DFT results

With transition-state theory on HSE06-D3(BJ)//r2SCAN+rVV10 with a ωB97M-V cluster correction, we obtain for the reaction Si2H6(g) → Si2H5* + H* (dissociative adsorption) at the two atoms of one dimer (bare Si and bare Si) on 2×1-reconstructed Si(001), otherwise Cl-terminated (2.36 nm² surface cell) (remark: r2SCAN+rVV10 missed its lab check on barriers) a log10 of the rate constant in s⁻¹ from the adsorbed state at 800 °C of 10.8 and a log10 of the rate constant in s⁻¹ from the adsorbed state at 1000 °C of 11.1.